crystal; space group; functional; result
Sr2CuZrS5; Cmc21, #36; r2SCAN; "minimum copper–sulfur bond distance d_min 2.22 Å; minimum zirconium–sulfur bond distance d_min 2.52 Å; minimum strontium–sulfur bond distance d_min 2.94 Å"
Cd2PaVO6; R3; r2SCAN; "minimum vanadium–oxygen bond distance d_min 2.02 Å; minimum protactinium–oxygen bond distance d_min 2.17 Å; minimum cadmium–oxygen bond distance d_min 2.21 Å"
Tl3Bi2Cl9; P321, #150; r2SCAN+rVV10; "minimum bismuth–chlorine bond distance d_min 2.59 Å; minimum thallium–chlorine bond distance d_min 3.13 Å"
HfZrAs; P-62m, #189; r2SCAN; "minimum hafnium–arsenic bond distance d_min 2.65 Å; minimum zirconium–arsenic bond distance d_min 2.91 Å"
La6PtIn2; P-62m, #189; r2SCAN; "minimum lanthanum–platinum bond distance d_min 2.98 Å; minimum lanthanum–indium bond distance d_min 3.44 Å"
YSc2Pd9; P4/mmm, #123; r2SCAN; "Pd–Pd nearest-neighbor distance 2.80 Å; minimum scandium–palladium bond distance d_min 2.80 Å; minimum yttrium–palladium bond distance d_min 2.84 Å"
KNpGeO5; C2/c, #15; r2SCAN; "minimum germanium–oxygen bond distance d_min 1.76 Å; minimum neptunium–oxygen bond distance d_min 2.07 Å; minimum potassium–oxygen bond distance d_min 2.60 Å"
PmTb2In3Te6; C2/m, #12; r2SCAN+rVV10; "minimum terbium–tellurium bond distance d_min 3.09 Å; minimum promethium–tellurium bond distance d_min 3.14 Å; minimum indium–tellurium bond distance d_min 3.35 Å"
Mg30MnAlO32; P4/mmm, #123; r2SCAN+U; "minimum aluminum–oxygen bond distance d_min 1.84 Å; minimum magnesium–oxygen bond distance d_min 2.00 Å; minimum manganese–oxygen bond distance d_min 2.20 Å"
MgPd3Au3; P63/m, #176; r2SCAN; "minimum palladium–gold bond distance d_min 2.77 Å; minimum magnesium–gold bond distance d_min 2.78 Å"
SrAg2ZnAl; Imm2, #44; r2SCAN; "minimum silver–zinc bond distance d_min 2.58 Å; minimum zinc–aluminum bond distance d_min 2.65 Å; minimum strontium–silver bond distance d_min 3.37 Å"
YPdAl6; P4/mmm, #123; r2SCAN; "Al–Al nearest-neighbor distance 2.48 Å; minimum palladium–aluminum bond distance d_min 2.54 Å; minimum yttrium–aluminum bond distance d_min 3.21 Å"
Y6Fe2Sn; Immm, #71; r2SCAN; "Fe–Fe nearest-neighbor distance 2.20 Å; minimum yttrium–iron bond distance d_min 2.86 Å; minimum yttrium–tin bond distance d_min 3.13 Å"
CaY3Ag4; P4/mmm; r2SCAN; "minimum yttrium–silver bond distance d_min 3.11 Å; minimum calcium–silver bond distance d_min 3.18 Å"
Zr3Pd2Zn; P4mm, #99; r2SCAN; "minimum palladium–zinc bond distance d_min 2.68 Å; minimum zirconium–palladium bond distance d_min 2.86 Å; minimum zirconium–zinc bond distance d_min 2.88 Å"
KLiSnSe2; C2/m; r2SCAN+rVV10; "minimum lithium–selenium bond distance d_min 2.49 Å; minimum tin–selenium bond distance d_min 2.65 Å; minimum potassium–selenium bond distance d_min 3.27 Å"
Nb13Ru3; Amm2; r2SCAN; minimum niobium–ruthenium bond distance d_min 2.69 Å
CaCd5O6; C2/m, #12; r2SCAN; "minimum cadmium–oxygen bond distance d_min 2.34 Å; minimum calcium–oxygen bond distance d_min 2.37 Å"
Sr2MgIr; R3m; r2SCAN+rVV10; "minimum magnesium–iridium bond distance d_min 2.59 Å; minimum strontium–iridium bond distance d_min 3.26 Å; minimum strontium–magnesium bond distance d_min 3.27 Å"
YZrIr; P-62m, #189; r2SCAN; "minimum zirconium–iridium bond distance d_min 2.66 Å; minimum yttrium–iridium bond distance d_min 2.94 Å"
Pd3Cu2Au3; Pmmm, #47; r2SCAN; "minimum palladium–copper bond distance d_min 2.74 Å; minimum palladium–gold bond distance d_min 2.75 Å"
NiIrO4; I41md, #109; r2SCAN+U; "minimum nickel–oxygen bond distance d_min 1.90 Å; minimum iridium–oxygen bond distance d_min 1.91 Å"
Pb2(HF2)F3; Cmcm, #63; r2SCAN+rVV10; "minimum hydrogen–fluorine bond distance d_min 1.13 Å; minimum lead–fluorine bond distance d_min 2.26 Å"
Y2Zn5Sn; Cmcm, #63; r2SCAN; "Zn–Zn nearest-neighbor distance 2.48 Å; minimum zinc–tin bond distance d_min 2.61 Å; minimum yttrium–zinc bond distance d_min 3.03 Å"